First-principles data

Cu₄CoNb (F4̄3m), on the lattice of NbIrCu4 by PBEsol => mean density of states in a window of roughly ±0.2 eV centred on EF 0.429 states/eV per atom, GH 67.44 GPa, Hill-averaged Young's modulus 178.2 GPa, elastic stiffness coefficient c11 278.1 GPa, elastic stiffness coefficient c12 110.2 GPa, elastic stiffness coefficient c44 58.24 GPa
Rb2Sc2Sb2S (I4/mmm) by HSE06 => mean density of states in a window of roughly ±0.2 eV centred on EF 0.129 states/eV per atom
GaTlSTe (P3m1), +2% biaxial strain in the (0001) plane by r2SCAN+D3(BJ) => mean density of states in a window of roughly ±0.2 eV centred on EF 0.067 states/eV per atom, strain energy per atom 4.935 meV per atom, average in-plane stress (σxx + σyy)/2 (tensile > 0) 1.395 GPa
InRuTaSc (P4mm) by PBEsol => mean density of states in a window of roughly ±0.2 eV centred on EF 0.764 states/eV per atom, mean Fermi velocity ⟨vF⟩ 2.382 10⁵ m/s
HfVIr6 (Fm-3m) by MS1 => mean density of states in a window of roughly ±0.2 eV centred on EF 0.530 states/eV per atom
Sn₅In₃ (Pmmm) by PBEsol => mean density of states in a window of roughly ±0.2 eV centred on EF 0.475 states/eV per atom
LuGeTeO₆ (P312), on the lattice of LaGeTeO6 by WC (remark: doubtful: the average over energy may be far from the value at the Fermi level itself, and can even change the other way) => mean density of states in a window of roughly ±0.2 eV centred on EF 0.508 states/eV per atom
Nb₃B₄ (Immm), +3% shear strain between [010] and [100] by PBEsol => mean density of states in a window of roughly ±0.2 eV centred on EF 0.287 states/eV per atom, strain energy per atom 7.533 meV per atom, shear stress 7.847 GPa
cubic perovskite SrTaO3 (Pm-3m), +4.5% biaxial strain in the (110) plane, other dimensions held by PBEsol => mean density of states in a window of roughly ±0.2 eV centred on EF 0.255 states/eV per atom, strain energy per atom 64.52 meV per atom, average in-plane stress (σxx + σyy)/2 (tensile > 0) 15.96 GPa
Ba2Ag3Se2Te2 (I4/mmm) by vdW-DF3-opt2 => mean density of states in a window of roughly ±0.2 eV centred on EF 0.139 states/eV per atom
Ti3AuIn2 (P4/mmm) by LDA => mean density of states in a window of roughly ±0.2 eV centred on EF 0.951 states/eV per atom
Al₅Ir₂Nb (I4/mmm), on the lattice of NbNi2Al5 by PBEsol => mean density of states in a window of roughly ±0.2 eV centred on EF 0.118 states/eV per atom, GH 130.9 GPa, Hill-averaged Young's modulus 329.5 GPa, elastic stiffness coefficient c11 393.3 GPa, elastic stiffness coefficient c12 154.7 GPa, elastic stiffness coefficient c13 158.3 GPa
VCo (Pm3̄m), +1% uniaxial strain along [110] by LAK => mean density of states in a window of roughly ±0.2 eV centred on EF 0.348 states/eV per atom, mean Fermi velocity ⟨vF⟩ 2.626 10⁵ m/s, degree of spin polarisation around EF 75.90 %, maximum spin magnetic moment on a single atom 1.780 μ_B, strain energy per atom 1.038 meV per atom, uniaxial stress σ (positive in tension) 2.842 GPa
AlCo₃Pt (Imm2), on the lattice of PtCu3Al by HSE06 => mean density of states in a window of roughly ±0.2 eV centred on EF 0.248 states/eV per atom, degree of spin polarisation around EF -1.39 %, maximum spin magnetic moment on a single atom 2.345 μ_B
Y₂AsSb (P3m1), at 3 GPa by N12-SX => mean density of states in a window of roughly ±0.2 eV centred on EF 0.123 states/eV per atom
PtRu₃ (Imm2) by r2SCAN+rVV10 => mean density of states in a window of roughly ±0.2 eV centred on EF 1.028 states/eV per atom, mean Fermi velocity ⟨vF⟩ 4.072 10⁵ m/s